Computed values

When Ba3Pd3GaSi2Ge6 [No. 42] is calculated with r²SCAN, the average distance between Ga and its 5 nearest neighbours is 2.755 Å.